Formula & Space group & Functional & Absorption cross section per particle volume (C_abs/V) for a small sphere immersed in water, 400 to 700 nm [μm²/μm³] & Absorption cross section per particle volume (C_abs/V) for a small sphere immersed in water, 700 to 1350 nm [μm²/μm³] \\
\hline
Y6As2P3Te & C2/m & r2SCAN & 10 & 3.4 \\
MgRh2Ge2 & P21/m & r2SCAN & 14 & 7.0 \\